PBEsol ΔSCF on r²SCAN+rVV10 geometries run on amorphous SiO2 with 4.1 OH per nm², C atom (in C4H11O2Si; bonded to 3 H and O) of the adsorbed product of the step O-Si(nPr)(OMe)2* + H2O → O-Si(nPr)(OH)(OMe)* + MeOH (earlier: Si(nPr)(OMe)3 binds at O-H and loses OMe as MeOH), coverage 0.69 per nm² (remark: not checked against measurements; one small patch, and a learned potential made the glass; the surface is metastable, as it has a lower form; the product may have lower forms) finished: core-level C 1s binding-energy shift (relative to C bonded to 3 H and O in gaseous Si(nPr)(OMe)3) = -0.27 eV
r²SCAN ΔSCF on r²SCAN+rVV10 geometries run on (0001)-oriented β-Si3N4 with surface concentrations of 6.0 × 10¹⁴ NH2/cm² and 6.0 × 10¹⁴ NH/cm², C atom (in C4H14N3Ti; bonded to 3 H and N; one of 4 alike) of the adsorbed product of the step N-Ti(NMe2)3* + NH3 → N-Ti(NH2)(NMe2)2* + HNMe2 (earlier: Ti(NMe2)4 binds at N-H and loses NMe2 as HNMe2), surface coverage 0.67 nm⁻² (remark: not checked against measurements; the product may have lower forms) finished: ΔBE(C 1s) vs. C bonded to 3 H and N in Ti(NMe2)4(g) = -1.05 eV, initial-state part of the C 1s shift (relative to C bonded to 3 H and N in gaseous Ti(NMe2)4) = -0.12 eV, final-state (screening) part of the C 1s shift (relative to C bonded to 3 H and N in gaseous Ti(NMe2)4) = -0.93 eV
PBEsol ΔSCF on r²SCAN+rVV10 geometries run on Ir(111) with a quarter monolayer of O adsorbed at fcc hollows in a (2×2) pattern, C atom (in C4H12NSi; bonded to 3 H and Si; one of 2 alike) of reacted SiMe3(NMe2) (split into C4H12NSi (on Ir and O) and CH3 (on O)), surface coverage 0.98 nm⁻² (remark: not checked against measurements; other products may be lower; the hole is probably overscreened in this small cell) finished: C 1s core-electron binding energy shift (ΔCEBE) from C with 3 H and one Si as bonded neighbours in an isolated DMATMS molecule, adsorbate-free work function added = 0.16 eV
r²SCAN ΔSCF on r²SCAN+rVV10 geometries run on bare α-Al2O3 (0001) substrate, C atom (bonded to 3 H and C; one of 4 alike) of intact adsorbed SiH3(NiPr2), surface coverage 0.73 nm⁻² (remark: not checked against measurements; at best metastable, as a reacted form is lower) finished: C 1s core-electron binding energy shift (ΔCEBE) relative to C bound to 3 H and C in an isolated SiH3(NiPr2) molecule = -0.50 eV, C 1s chemical shift in the initial-state approximation, referenced to carbon bonded to 3 H and one C in the free SiH3(NiPr2) molecule = 0.41 eV, C 1s final-state shift vs. C with 3 H and one C as nearest neighbors in SiH3(NiPr2) vapor = -0.91 eV
PBEsol ΔSCF on r²SCAN+rVV10 geometries run on hydroxylated monoclinic HfO2(-111), with 2.3 terminal OH and 2.3 bridging OH per nm², C atom (bonded to 3 H and Al) of intact adsorbed AlMe3, coverage 0.76 per nm² (remark: not checked against measurements) finished: C 1s core-electron binding energy shift (ΔCEBE) relative to C attached to 3 H and Al in an isolated Al(CH3)3 molecule = -1.71 eV
PBEsol ΔSCF on r²SCAN+rVV10 geometries run on uncovered (110) face of molybdenum, C atom (bonded to 2 H and 2 C) of intact adsorbed (2,4-dimethylpentadienyl)(ethylcyclopentadienyl)ruthenium, surface coverage 0.89 nm⁻² (remark: not checked against measurements; partly dissociated, with a bond stretched by over 18%; the hole is probably overscreened in this small cell; a charge-transfer final state, so the main line may lie higher) finished: core-level C 1s binding-energy shift (relative to C bonded to 2 H and 2 C in gaseous Ru(EtCp)(dmpd), after adding the adsorbate-free surface's work function) = -0.07 eV
RPBE ΔSCF on r²SCAN+rVV10 geometries run on NiAl(110) (clean surface), C atom (bonded to H and 2 C; one of 5 alike) of intact adsorbed aniline, surface coverage 1.08 nm⁻² (remark: not checked against measurements) finished: shift in carbon 1s binding energy, after addition of the substrate's work function before adsorption, from that of carbon bonded to H and 2 C in aniline vapour (1.39 and 1.39 Å from its non-hydrogen neighbours) = -0.73 eV
RPBE ΔSCF on r²SCAN+rVV10 geometries run on RuAl(110) (clean surface), C atom (bonded to 3 H and Al, and to Ru of the surface) of intact adsorbed AlMe2(OiPr), surface coverage 1.00 nm⁻² (remark: not checked against measurements; at best metastable, as a reacted form is lower) finished: C 1s binding energy plus adsorbate-free surface work function, minus the 1s binding energy of C bonded to 3 H and Al in gaseous dimethylaluminium isopropoxide = -1.31 eV
HSE06 ΔSCF on r²SCAN+rVV10 geometries run on Si(100)-p(2×2) (clean, buckled dimers), C atom (in C4F6, which has no bond to the surface; bonded to F and 2 C; one of 2 alike) of reacted octafluorocyclobutane (split into C4F6 (with no bond to the surface) and 2 × F (on Si)), surface coverage 0.85 nm⁻² (remark: not checked against measurements; other products may be lower; less sure, as electrons probably drifted into a level that the hole pulls down) finished: core-level C 1s binding-energy shift (relative to C bonded to 2 F and 2 C in gaseous C4F8) = -3.70 eV
PBEsol ΔSCF on r²SCAN+rVV10 geometries run on (2×2)-O/Ru(0001) (0.25 ML, hcp hollow), C atom (in C11H13Hf; bonded to H, 2 C and Hf; one of 10 alike) of reacted HfCp2Me2 (split into C11H13Hf (on O) and CH3 (on Ru)), surface coverage 0.99 nm⁻² (remark: not checked against measurements; other products may be lower) finished: core-level C 1s binding-energy shift (relative to C bonded to H, 2 C and Hf in gaseous HfCp2Me2, after adding the adsorbate-free surface's work function) = -0.24 eV
r²SCAN ΔSCF on r²SCAN+rVV10 geometries run on TiN(100) (clean surface), C atom (bonded to 3 H and C; one of 2 alike) of intact adsorbed AlMe2(OiPr), surface coverage 0.86 nm⁻² (remark: not checked against measurements; the hole is probably overscreened in this small cell) finished: core-level C 1s binding-energy shift (relative to C bonded to 3 H and C in gaseous AlMe2(OiPr), after adding the adsorbate-free surface's work function) = -1.53 eV, final-state (screening) part of the C 1s shift (relative to C bonded to 3 H and C in gaseous AlMe2(OiPr), after adding the adsorbate-free surface's work function) = -1.88 eV
PBEsol ΔSCF on r²SCAN+rVV10 geometries run on uncovered (111) face of rhodium, C atom (in C8H10O2Ru; bonded to O and Ru, and to Rh of the surface; one of 2 alike) of the adsorbed product of the step Ru(dmbd)(CO)3 → Ru(dmbd)(CO)2* + CO* (dmbd = 2,3-dimethylbutadiene), surface coverage 1.01 nm⁻² (remark: not checked against measurements; the product may have lower forms) finished: C 1s core-level shift (work function of the adsorbate-free surface added) with respect to C bound to O and Ru in gaseous Ru(dmbd)(CO)3 = -2.09 eV
r²SCAN ΔSCF on r²SCAN+rVV10 geometries run on uncovered (110) face of tungsten, C atom (bonded to H, O and 2 C) of intact adsorbed iPrOH, surface coverage 0.88 nm⁻² (remark: not checked against measurements) finished: core-level C 1s binding-energy shift (relative to C bonded to H, O and 2 C in gaseous iPrOH, after adding the adsorbate-free surface's work function) = -0.51 eV, initial-state part of the C 1s shift (relative to C bonded to H, O and 2 C in gaseous iPrOH, after adding the adsorbate-free surface's work function) = 1.82 eV, final-state (screening) part of the C 1s shift (relative to C bonded to H, O and 2 C in gaseous iPrOH, after adding the adsorbate-free surface's work function) = -2.33 eV
r²SCAN ΔSCF run on wurtzite AlN (P63mc), carbon substituting for aluminum (CAl), charge +1, atom: C with 4 N at 1.57 to 1.59 Å, part of the defect (remark: such values missed their lab check) finished: C 1s core-level binding energy shift relative to substitutional C on the N site in charge state -1 = 9.48 eV, initial-state term of ΔE_B(C 1s) (reference: C on the N site, defect charge -1) = 9.29 eV, final-state relaxation contribution to the C 1s BE shift (reference: C on the N sublattice at charge -1) = 0.19 eV
HSE06 ΔSCF run on SiO2 on the polar faces of 4H-SiC (model 3), C atom (bonded to 3 Si at 1.78 to 1.79 Å; 3.1 Å from the defect's centre; 0.8 Å into the 4H-SiC from the interface at the C face (000-1) of 4H-SiC) at a C dangling bond (backed by three Si) with added F (charge -2; 0.1 Å into the 4H-SiC from the interface at the C face (000-1) of 4H-SiC) in a stack (remark: atoms' shifts narrowly missed their lab check; one small model of the interface) finished: C 1s BE shift vs. the same atom without the defect = -4.26 eV
r²SCAN ΔSCF on r²SCAN+rVV10 geometries run on bare NiSi(010), in the setting Pnma, whose b is the shortest axis, C atom (in C3H9Si; bonded to 3 H and Si; one of 3 alike) of reacted SiMe3F (split into C3H9Si (on Si) and F (on Si)), coverage 0.89 per nm² (remark: not checked against measurements; the thin slab distorts; the surface is metastable, as it has a lower form; other products may be lower) finished: core-level C 1s binding-energy shift (relative to C bonded to 3 H and Si in gaseous SiMe3F, after adding the adsorbate-free surface's work function) = -1.79 eV, initial-state part of the C 1s shift (relative to C bonded to 3 H and Si in gaseous SiMe3F, after adding the adsorbate-free surface's work function) = 0.33 eV, final-state (screening) part of the C 1s shift (relative to C bonded to 3 H and Si in gaseous SiMe3F, after adding the adsorbate-free surface's work function) = -2.12 eV